DFT results

formula & symmetry & theory & remark & top optical phonon [cm-1] \\
\hline
Au$_{3}$PSe$_{4}$ & Pmn2$_{1}$, #31 & PET-MAD-S 1.6 (machine-learned potential) & without LO-TO splitting & 373 \\
PdFe$_{3}$ & P2/m, #10 & BEEF-vdW & without LO-TO splitting & 262 \\